Calculated properties

compound & symmetry & case & method & remark & result & experimental value \\
\hline
α-tin monoselenide & - & - & hybrid DFT (HSE06) & doubtful: the k-points may have missed a band edge, or a crossing of bands & computed band gap 1.26 eV & band gap 0.9 eV (Pnma, indirect) \\
TiHfSi₂ & - & slab cut parallel to the (100) plane, thickness ≈ 7 Å, indices referred to the ordered cell, W substituted for the outermost Ti & MS2 & - & work function 4.13 eV & - \\
yttrium niobate & No. 4 & neutral Vac_O defect (site 4 of 4), vs. pure elements, 24 atoms/cell & MACE-MPA-0+D3(BJ) (machine-learned potential) & - & formation energy 5.23 eV & - \\
Hg₂Y₂Cs₂Se₅S & No. 38 & - & vdW-DF-cx & - & computed band gap 1.60 eV & - \\
InScN₂ & No. 12 & neutral Vac_Sc defect (site 2 of 2), 24-atom simulation cell & DFT-PBEsol & doubtful & net spin moment of the cell 0.257 μB; largest spin moment on one atom 0.031 μB & - \\
AlGaIn₃Sb₅ & No. 160 & Hf_In defect (site 2 of 3), substitution level 1/12 & PET-OMat-S (machine-learned potential) & - & substitution energy 0.76 eV & - \\
K2HCl & R-3m & - & DFT-PBE & - & lowest optical phonon at the zone centre (negative if imaginary) 87.77 cm⁻¹ & - \\
4H-zinc sulphide (101̄0) & No. 186 & thickness t = 6.7 Å & HSE06@PBE & - & computed smallest direct gap 3.281 eV & bulk ZnS (4H, P63mc): band gap 3.85 eV \\
SiGe & No. 8 & B_Si defect (site 2 of 6), substitution level 1/18 & DFT-PBE & doubtful: it includes the strain energy of another functional's geometry & substitution energy 0.70 eV & - \\
h-Al₂Ti (010) & - & thickness t = 12.1 Å & EAM (force field) & - & surface energy 1.09 J/m² & - \\
Ni₃Pd & No. 123 & - & DFT-PBE & doubtful: the average over energy may be far from the value at the Fermi level itself, and can even change the other way & spin polarisation near the Fermi level -64.81 % & - \\
Bi₄Sb₂STe₈ & No. 12 & 2D sheet, thickness of 2 layers & hybrid DFT (HSE06) & - & computed smallest direct gap 0.889 eV & - \\
lithium hexafluoroplatinate(IV) & No. 136 & (001) face, thickness t = 4.6 Å & HSE06@PBE & - & computed smallest direct gap 4.673 eV & - \\
AlGaInN₃ & No. 156 & - & DFT-PBEsol & - & lattice constant a 3.266 Å; lattice constant c 16.05 Å & - \\
Ge3Si5 & Cm & neutral Ge vacancy (site 3 of 3), 32-atom cell, Ge-rich & DFT-PBEsol & doubtful: it includes the strain energy of another functional's geometry & formation energy 3.61 eV & - \\
Ti₃NbSi₃Ge & No. 6 & neutral Ge_Si defect (site 3 of 3), vs. pure elements, 32 atoms/cell & DFT (r2SCAN) & doubtful: it includes the strain energy of another functional's geometry & formation energy 0.27 eV & - \\
BiSnSbSe₄ & No. 160 & 2D sheet, thickness of 2 layers & rev-vdW-DF2 & doubtful & electron affinity 5.26 eV & - \\
SnHfGe₂O₈ & No. 5 & neutral Vac_Ge defect (site 1 of 2), vs. pure elements, 24 atoms/cell & DFT (r2SCAN) & - & formation energy 10.65 eV & - \\
B1 zirconium nitride & - & - & LDA+SOC & - & density of states within about 0.2 eV of the Fermi level 0.338 states/eV per atom; mean Fermi velocity 10.02 10⁵ m/s & - \\
WV (010) & No. 65 & thickness t = 6.6 Å & DFT-PBEsol & - & surface energy 3.27 J/m² & - \\
Zn₂AsI (112̄0) & No. 156 & thickness t = 4.2 Å & DFT-PBEsol & - & ionization potential 5.73 eV & - \\
tin dioxide (0001) & No. 154 & thickness t = 14.6 Å & HSE06@PBE & - & computed band gap 3.26 eV & bulk SnO2 (tetragonal): band gap 3.6 eV (bulk value) \\
TiZrHf₄N₆ & No. 12 & - & PET-OMat-S (machine-learned potential) & - & bulk modulus 247 GPa & - \\
WMo3Te8 & Imm2 & neutral W-on-Mo antisite (site 2 of 2), 24-atom cell, from the pure elements & r²SCAN+rVV10 & doubtful: it includes the strain energy of another functional's geometry & formation energy 0.68 eV & - \\